First-principles data

Cl₆CuK₂Li (space group P2₁/c) was studied in r2SCAN + SOC, where its r2SCAN gap with the coupling equals 0.59 eV.

Mg₉Si₅ (space group R-3c) was studied in r2SCAN + SOC, where its r2SCAN gap with the coupling equals 0.35 eV.

AgCs₂NbSe₄ (space group Fddd) was studied in r2SCAN + SOC, where its r2SCAN gap with the coupling equals 2.10 eV.

BiCsS₂ (space group R-3m) was studied in r2SCAN + SOC, where its r2SCAN gap with the coupling equals 1.11 eV. Experiment gives BiCsS2 (γ) a band gap of 1.1 eV.

Within r2SCAN + SOC, F₈Hg₂RbSc (space group P-1) is found to have a r2SCAN gap with the coupling of 2.95 eV.

Within r2SCAN + SOC, C₁₂H₉O₃PSe (space group R3c) is found to have a r2SCAN gap with the coupling of 3.31 eV.

Within r2SCAN + SOC, CdMgO₄Pb (space group Imma) is found to have a r2SCAN gap with the coupling of 1.24 eV.

Within r2SCAN + SOC, YCuSnTe3 (space group Cmcm) is found to have a r2SCAN gap with the coupling of 0.44 eV.

Within r2SCAN + SOC, S₂SeZr (space group P2₁/m) is found to have a r2SCAN gap with the coupling of 0.85 eV.

Within r2SCAN + SOC, C₁₇H₁₇BrClNO₃ (space group P-1) is found to have a r2SCAN gap with the coupling of 2.96 eV.

Cs2BeSiS4 (space group Fddd) was studied in r2SCAN + SOC, where its r2SCAN gap with the coupling equals 3.80 eV.

C₁₁H₁₄ClN₃O₂S (space group P-1) was studied in r2SCAN + SOC, where its r2SCAN gap with the coupling equals 3.58 eV.

Within r2SCAN + SOC, apatite-type barium chlorovanadate is found to have a r2SCAN gap with the coupling of 4.39 eV.

Within r2SCAN + SOC, C₁₂H₂₆Cl₂N₂O₂ (space group P-1) is found to have a r2SCAN gap with the coupling of 6.07 eV.

LiS₂Si (space group P2/m) was studied in r2SCAN + SOC, where its r2SCAN gap with the coupling equals 2.33 eV.

Within r2SCAN + SOC, mullite-type Al₂Bi₂Ga₂O₉ is found to have a r2SCAN gap with the coupling of 3.34 eV.

Within r2SCAN + SOC, Ba2CaMgAl2F14 (space group C2/c) is found to have a r2SCAN gap with the coupling of 8.43 eV.

Within r2SCAN + SOC, BaH₄KLi (space group Cmcm) is found to have a r2SCAN gap with the coupling of 3.44 eV.

Within r2SCAN + SOC, SnCl₂·2H₂O (space group P2₁/c) is found to have a r2SCAN gap with the coupling of 4.19 eV.

AcIO₈Tc₂ (space group P-3m1) was studied in r2SCAN + SOC, where its r2SCAN gap with the coupling equals 1.42 eV.

Within r2SCAN + SOC, O₁₂PtSr₄Zr₃ (space group P-1) is found to have a r2SCAN gap with the coupling of 2.05 eV.

Within r2SCAN + SOC, ordered Hg₀.₂₅Zn₀.₇₅Se (space group Pmn2₁) is found to have a r2SCAN gap with the coupling of 1.06 eV.

CCaF (space group C2/m) was studied in r2SCAN + SOC, where its r2SCAN gap with the coupling equals 4.01 eV.

C7H7N3O2 (space group Pc) was studied in r2SCAN + SOC, where its r2SCAN gap with the coupling equals 1.54 eV.

Within r2SCAN + SOC, AgF₄In (space group C2/c) is found to have a r2SCAN gap with the coupling of 1.38 eV.

Within r2SCAN + SOC, Br₆Rb₃Sn (space group R-3) is found to have a r2SCAN gap with the coupling of 0.52 eV.

Within r2SCAN + SOC, C₁₆H₁₆O₅S (space group P-1) is found to have a r2SCAN gap with the coupling of 2.98 eV.

Within r2SCAN + SOC, F₆GaMgRb (space group Imma) is found to have a r2SCAN gap with the coupling of 6.58 eV.

Within r2SCAN + SOC, Bi₂O₆Zn (space group P-31m) is found to have a r2SCAN gap with the coupling of 0.16 eV. When Bi2O6Zn (P42/mnm) is measured, the band gap is 1.8 eV (approximate, n-type conducting).

F₅InSr (space group C2/c) was studied in r2SCAN + SOC, where its r2SCAN gap with the coupling equals 5.44 eV.

H₆PtRb₂ (space group Fm-3m) was studied in r2SCAN + SOC, where its r2SCAN gap with the coupling equals 4.27 eV.

Within r2SCAN + SOC, C₂₃H₁₆S (space group P-1) is found to have a r2SCAN gap with the coupling of 2.45 eV.